{"compound": "pristine AlN (10-10) facet", "system": "Al atom (in C4H10Al; bonded to 2 C, and to 2 N of the surface) of reacted AlEt3 (split into C4H10Al (on Al and N) and C2H5 (on Al)), coverage 1.08 per nm²", "method": "r2SCAN ΔSCF on r2SCAN+rVV10 geometries", "remark": "its lab check passed, but had no case like this; other products may be lower", "core-level Al 2p3/2 binding-energy shift (relative to the substrate's own line) [eV]": 0.93, "initial-state part of the Al 2p3/2 shift (relative to the substrate's own line) [eV]": 0.87, "final-state (screening) part of the Al 2p3/2 shift (relative to the substrate's own line) [eV]": 0.06}
{"compound": "reaction AlH(CH3)2I* + Cu* → Al(CH3)2I* + CuH* on Al/Cu-terminated θ-CuAl2(101)", "method": "harmonic transition-state theory on rev-vdW-DF2", "remark": "this method missed its lab check on barriers; a bond is so stretched that an adsorbate may be little more than its pieces; further bonds break past the saddle", "log10 of the forward rate constant in s⁻¹ (200 °C, per site at unit coverages)": 8.8, "log10 of the forward rate constant in s⁻¹ (300 °C, per site at unit coverages)": 9.6, "log10 of the forward rate constant in s⁻¹ (400 °C, per site at unit coverages)": 10.2}
{"compound": "2H-MoS2", "space_group": "P6_3/mmc", "system": "N–vacancy defect pair (N_S–V_S), 2H polytype, at the measured lattice, charge -1, C3v symmetry, atom: the defect's N, with 3 Mo as neighbours", "method": "r²SCAN", "on-site force constant (stiffest axis, with all other atoms held) [eV/Å²]": 21.1, "on-site force constant (middle axis, with all other atoms held) [eV/Å²]": 20.6, "on-site force constant (softest axis, with all other atoms held) [eV/Å²]": 8.51}
{"compound": "hydroxylated monoclinic HfO2(-111) with terminal and bridging OH densities of 2.3 and 2.3 nm⁻² respectively", "system": "band of the twist of CH2 bonded to two C (mixed with the rock of CH3 bonded to C; one mode per cell) at the reacting site after the step O-H* + Ru(EtCp)(dmpd) → O-Ru(EtCp)* + Hdmpd (dmpd = 2,4-dimethylpentadienyl), 1.3 nm² cell", "method": "r2SCAN+rVV10", "remark": "such values missed their lab check in r2SCAN+rVV10; the product may have lower forms", "harmonic wavenumber [cm-1]": 1293, "harmonic wavenumber with D in place of H [cm-1]": 987}
{"compound": "amorphous indium-gallium oxide (1:5 In:Ga)", "system": "Ga atom (bonded to 4 O; 3.91 Å from the defect) at an O vacancy (charge 0; the missing O was bonded to 3 Ga; nearest metals Ga at 1.9 Å, Ga at 2.2 Å, Ga at 2.4 Å, Ga at 2.6 Å and Ga at 3.9 Å)", "method": "LAK on r2SCAN geometries", "remark": "such values missed their lab check; a learned potential made the glass", "quadrupole coupling C_Q of ⁷¹Ga [MHz]": 23.0}
{"compound": "RuAl", "space_group": "Pm-3m", "system": "rearranged defect that replaces one Al with O", "method": "r²SCAN", "remark": "it's magnetic in only some functionals", "relaxation volume (216-site supercell) [Å³]": 6.5, "distance from the defect atom to the nearest Al atom [Å]": 1.78, "Bader charge of the O defect atom [e]": -1.48}
{"compound": "4H-SiC(1-100)/SiO2 interface structure", "system": "C atom (bonded to 1 C at 1.50 Å and 3 Si at 1.92 to 1.98 Å; bonded to the added C; 1.4 Å into the 4H-SiC from the interface) at C on Si's site (charge +1; spin moment 1 μB; 2.3 Å into the 4H-SiC from the interface) in a stack", "method": "PBEsol ΔSCF on HSE06 geometries", "remark": "atoms' shifts narrowly missed their lab check; one small model of the interface; the mean of any spin-split line", "core-level C 1s binding-energy shift (relative to the mean line inside the 4H-SiC without the defect) [eV]": 1.37}
{"compound": "the reaction CH3OH* → CH3O* + H* on Mo(110) precovered with 8.0 O per nm²", "system": "1.12 nm² cell", "method": "harmonic transition-state theory on rev-vdW-DF2", "remark": "this method missed its lab check on clean surfaces' barriers; any barrier to entering the layer is left out", "log10 of the reaction probability per collision from the gas (300 °C, if the layer doesn't block it)": -0.3}
{"compound": "Si", "space_group": "Fd-3m", "system": "undissociated screw dislocation with interstitial Na at its core,, Burgers vector 1/2⟨110⟩, line along ⟨110⟩, core structure: glide set, reconstructed with a double period, one defect per 15.4 Å of line", "method": "HSE06 on r2SCAN geometries", "remark": "the same calculation in r2SCAN missed its lab check; the clean core has a lower form, which was corrected for", "binding energy to the dislocation (positive if they attract, Fermi level 0.22 eV above the valence band) [eV]": 1.36, "binding energy to the dislocation (positive if they attract, Fermi level 0.95 eV above the valence band) [eV]": 1.36}
{"compound": "slab model of the orthorhombic Pca21 ZrO2 (001) surface (free-standing, 6 cation layers)", "system": "polar axis c, 1×2 cell, with 2 × (OH⁻ added on the positive face and H⁺ added on the negative face), doped with 1 Hf for Zr per 53 Å² cell, dopants in the outermost cation layer at the polarization's positive face", "method": "r2SCAN+rVV10", "remark": "not checked against measurements; sensitive to the arrangement of H; the k-mesh can miss a band edge", "ionisation energy (polarization's positive face) [eV]": 6.86, "ionisation energy (polarization's negative face) [eV]": 5.89, "electron affinity (polarization's positive face) [eV]": 2.70, "electron affinity (polarization's negative face) [eV]": 1.73, "calculated band gap (counting any surface states) [eV]": 4.15}
{"compound": "monoclinic Ga2O3", "system": "C–vacancy defect pair (C_O–V_O), on the O site with 4 Ga neighbours at a mean 2.01 Å and the O site with 3 Ga neighbours at a mean 1.87 Å, net spin 1 μB at charge +3 and 0 μB at charge +2", "method": "HISS + one-dimensional multiphonon theory with HSE06 coupling", "remark": "one charge is never the lowest (negative U); the pair isn't bound at some charges; the host also self-traps holes; from an extrapolated curve; the repulsion is overstated; such values missed their lab check badly, and real capture can be far faster", "direct multiphonon capture cross-section at 300 K (hole capture at charge +2) [cm²]": 1.2e-23}
{"compound": "cluster of 2 Zn atoms on Rh(111)", "system": "unreacted with the surface", "method": "RPBE", "remark": "the same calculation in r2SCAN+rVV10 missed its lab check", "energy of the heaped or upright form less the flat-lying form [eV]": 0.93}
{"compound": "hydroxylated monoclinic ZrO2(-111) surface (4.5 bridging OH/nm²)", "system": "Zr atom (in C7H10NZr; bonded to N and 6 C, and to 2 O of the surface) of the adsorbed product of the step O-Zr(C5H5)(NMe2)2* → O-Zr(C5H5)(NMeCH2)* + HNMe2 (earlier: ZrCp(NMe2)3 binds at O-H and loses NMe2 as HNMe2), coverage 0.75 per nm²", "method": "r2SCAN+rVV10", "remark": "the product may have lower forms", "bond length Zr-N [Å]": 2.20, "shortest bond length Zr-C [Å]": 2.22, "longest bond length Zr-C [Å]": 2.58, "shortest bond length Zr-O (to the surface) [Å]": 1.98, "longest bond length Zr-O (to the surface) [Å]": 2.12, "height above the adsorbate-free surface's top heavy atom [Å]": 1.2}
{"compound": "α-Al2O3", "system": "C–F defect pair (C_O–F_O), charge 0, spin 1/2, about C1 symmetry, nucleus: F with 2 Al at 1.84 to 1.90 Å, part of the defect, 2.71 Å from the atom with the most spin", "method": "DD-PBE0 on HSE06 geometries", "isotropic ¹⁹F hyperfine coupling a [MHz]": -7.56, "axial ¹⁹F hyperfine coupling b (A∥ = a + 2b) [MHz]": 4.65, "net spin on the atom (in its Voronoi cell) [electrons]": 0.001}
{"compound": "amorphous gallium-zinc oxide (2:1 Ga:Zn)", "system": "Zn atom (bonded to 4 O; to 3 O without the defect; 2.91 Å from the defect) at an O vacancy holding two H (charge 0; as two H on metals; the missing O was bonded to 2 Ga and 1 Zn; nearest metals Ga at 2.0 Å, Zn at 2.0 Å, Ga at 2.3 Å, Ga at 3.2 Å and Ga at 3.2 Å)", "method": "r²SCAN", "remark": "not checked against measurements; a learned potential made the glass; with the core hole its sign may differ", "initial-state Zn 1s binding-energy shift (relative to its element's mean in the defect-free film) [eV]": -0.20, "initial-state Zn 1s binding-energy shift (relative to the same atom without the defect) [eV]": -0.54}
{"compound": "C on As's site with added H near the interface of Al2O3 on As-terminated In0.5Ga0.5As(001)", "system": "3.8 Å into the In0.5Ga0.5As from interface 1, the upper As-terminated (001) face of In0.5Ga0.5As against Al2O3", "method": "HSE06", "remark": "one site in one model", "net spin moment (charge state -1) [μB]": 1, "largest Hirshfeld spin of one atom, on In (charge state -1) [μB]": 0.34}
{"compound": "amorphous gallium-zinc oxide (1:1 Ga:Zn)", "system": "O atom (of a hydroxyl; neighbours Ga at 1.85 Å (which has 4 O), Zn at 1.97 Å (4 O); H at 0.984 Å; 0.98 Å from the defect) at interstitial H (charge +1; as a hydroxyl; nearest metals Ga at 2.4 Å, Zn at 2.5 Å, Ga at 2.6 Å, Zn at 3.1 Å and Zn at 3.1 Å), 1 eV broadening, energy scale calibrated to ZnO's measured peak", "method": "r2SCAN with a full core hole", "remark": "not checked against measurements; a learned potential made the glass; includes a lasting rearrangement of the glass", "peak cross-section of the O K-edge absorption (the only peak) [Mb]": 1.63}
{"compound": "chd(ads) → cyclo[CH2CHCHCHCHCH](ads) + H(ads) on Cl-precovered Ru(0001) (5.9 Cl per nm²)", "system": "1.02 nm² cell, chd: 1,3-cyclohexadiene", "method": "harmonic transition-state theory on rev-vdW-DF2", "remark": "this method missed its lab check on clean surfaces' barriers; any barrier to entering the layer is left out", "log10 of the reaction probability per collision from the gas (300 °C, if the layer doesn't block it)": 0.0}
{"compound": "clean hexagonal La2O3(0001) slab", "system": "ordered monolayer of the thiol C4H10S (R-SH → RS* + H*, R = butyl, H* on a surface anion)", "method": "BEEF-vdW on rev-vdW-DF2 geometries", "remark": "this kind of calculation missed its lab check; at one density or more, includes a rearrangement of the surface", "packing density with the lowest energy per molecule (out of 2.99, 3.74 and 4.99) [molecules/nm²]": 3.74}
{"compound": "amorphous WO3", "system": "reaction W-O + HF → W-F + H-O of one molecule with one W-O bond, at one 1.71 Å bond picked for a low transition state, with the attacked W bonded to 5 O, and the leaving O to 1 W", "method": "PBE0-D3(BJ) on r2SCAN+rVV10 geometries", "remark": "the same calculation in r2SCAN+rVV10 missed its lab check on reaction energies; a learned potential made the glass; other bonds change too; its cells are open ones, with large voids; the search is unsure in glasses with a metal; the attacked bond doesn't fully break", "reaction energy (from the free gas and the empty glass, negative if favourable) [eV]": -0.98}
{"compound": "bare W(110)", "system": "C atom (in C8H21N2Si; bonded to 3 H and C, and to W of the surface) of reacted SiH2(NEt2)2 (split into C8H21N2Si (on W) and H (on W)), coverage 0.67 per nm²", "method": "r2SCAN+rVV10", "remark": "other products may be lower", "shortest bond length C-H [Å]": 1.09, "longest bond length C-H [Å]": 1.14, "bond length C-C [Å]": 1.53, "bond length C-W (to the surface) [Å]": 2.58, "height above the adsorbate-free surface's top heavy atom [Å]": 2.6}
{"compound": "alpha-quartz SiO2", "system": "P–Zr defect pair (P_Si–Zr_Si), charge 0, spin 1/2, about C1 symmetry, nucleus: O with 1 Si at 1.63 Å and 1 P at 1.64 Å, 1.64 Å from the atom with the most spin", "method": "HSE06", "remark": "this charge is never the stable one", "principal ¹⁷O hyperfine value (smallest in size) [MHz]": -140, "principal ¹⁷O hyperfine value (middle in size) [MHz]": -141, "principal ¹⁷O hyperfine value (largest in size) [MHz]": -207, "core-polarization part of the isotropic ¹⁷O hyperfine coupling [MHz]": 15.3}
{"compound": "gaseous ReBr5", "system": "name: rhenium pentabromide", "method": "ωB97M-V//ωB97X-D3(BJ)", "remark": "not checked against measurements; unsure, as CCSD(T) disagrees", "vertical ionization energy [eV]": 9.22}
{"compound": "the reaction 1/2 [Cu(Me-amd)]2(g) + 1/2 Al(CH3)3(g) → Cu(s) + 1/2 Al(Me-amd)(CH3)2(g) + 1/2 HMe-amd(g) + 1/4 C2H4(g)", "system": "HMe-amd: N,N'-dimethylacetamidine, Me-amd: N,N'-dimethylacetamidinate", "method": "r2SCAN+rVV10//rev-vdW-DF2", "remark": "this method missed its lab check, putting depositions too far uphill", "electronic reaction energy [eV]": -1.26, "reaction free energy with each gas at 1 bar (200 °C) [eV]": -1.46, "reaction free energy with each gas at 1 bar (300 °C) [eV]": -1.50, "reaction free energy with each gas at 1 bar (400 °C) [eV]": -1.55}
{"compound": "tetragonal SrTiO3", "system": "Mo-on-Ti substitution (Mo_Ti), charge 0, spin 1, about C4h symmetry, nucleus: O with 2 Ti at 1.92 to 1.98 Å and 3 Sr at 2.75 to 2.77 Å, 4.37 Å from the atom with the most spin, mean of 8 alike", "method": "HSE06", "remark": "some of the distortion may be the host's own", "principal ¹⁷O hyperfine value (smallest in size) [MHz]": 0.01, "principal ¹⁷O hyperfine value (middle in size) [MHz]": 0.05, "principal ¹⁷O hyperfine value (largest in size) [MHz]": -0.57, "core-polarization part of the isotropic ¹⁷O hyperfine coupling [MHz]": -0.02}
{"compound": "gaseous ZrCl(OMe)2", "system": "name: chlorodimethoxozirconium", "method": "binary-encounter-Bethe (BEB) theory on G0W0 levels//ωB97X-D3(BJ)", "remark": "not checked against measurements", "peak total electron-impact ionization cross section [Å²]": 18.2, "electron energy at the peak of the ionization cross section [eV]": 75}
{"compound": "beta-Si3N4", "system": "O–vacancy defect pair (O_N–V_N), on the N site with 3 Si neighbours at a mean 1.73 Å and the N site with 3 Si neighbours at a mean 1.74 Å, net spin 0 μB at charge +2 and 1 μB at charge +1, in a metastable form at charge +2", "method": "r2SCAN + one-dimensional multiphonon theory with HSE06 coupling", "remark": "one charge is never the lowest (negative U); the pair isn't bound at some charges; other routes probably dominate; depends on where the coupling is taken; such values missed their lab check badly, and real capture can be far faster", "direct multiphonon capture cross-section at 300 K (hole capture at charge +1) [cm²]": 1.5e-20}
{"compound": "gaseous BMe2(hfac)", "system": "name: (hexafluoroacetylacetonato)dimethylborane", "method": "G0W0@ωB97X-D3(BJ)//ωB97X-D3(BJ)", "binding energy of occupied level 19 (counted from the highest, with levels of like energy grouped) [eV]": 19.8}
{"compound": "O_i point defect near the interface of a-Al2O3 on a-InGaZnO4", "system": "0.5 Å into the amorphous InGaZnO4 from interface 2, bonded to 1 O + 1 Zn at charge +2, bonded to 1 Al + 2 In + 1 Zn at charge -2", "method": "r²SCAN", "remark": "one site in one model; a metastable level in HSE06; the glass itself may hold the carrier; the same calculation in HSE06 missed its lab check", "transition level above valence band of amorphous InGaZnO4 (+1/0) [eV]": 0.68}
{"compound": "amorphous InGaZnO4 with 6.9 OH per nm²", "system": "band of the bend of OH bonded to two Zn (one mode per cell) at the reacting site before the step O-H* + TiCl4 → O-TiCl3* + HCl, 1.2 nm² cell", "method": "r2SCAN+rVV10", "remark": "such values missed their lab check in r2SCAN+rVV10; one small patch, and a learned potential made the glass", "harmonic wavenumber [cm-1]": 769, "harmonic wavenumber with D in place of H [cm-1]": 578}
{"compound": "3C-SiC", "system": "C–P defect pair (C_Si–P_Si), 3C polytype, charge +1, Cs symmetry, local vibrational mode: the highest of 6, mostly of atoms other than the defect's C and P, in a phonon gap", "method": "PBEsol at r2SCAN's lattice", "remark": "its lab check passed, but had no case like this", "harmonic wavenumber [cm-1]": 707}
{"compound": "bixbyite In2O3", "system": "N–vacancy defect pair (N_O–V_In), charge +1, spin 1/2, on the In site with 6 O at a mean 2.19 Å, about C1 symmetry, nucleus: In with 6 O at 2.14 to 2.25 Å, 3.0 Å from the atom with the most spin", "method": "DD-PBE0 on HSE06 geometries", "remark": "this charge is never the stable one; rough, as it's sensitive to the k-mesh; the isotropic part lacks core polarization", "isotropic ¹¹⁵In hyperfine coupling a [MHz]": 154, "axial ¹¹⁵In hyperfine coupling b (A∥ = a + 2b) [MHz]": 6.08}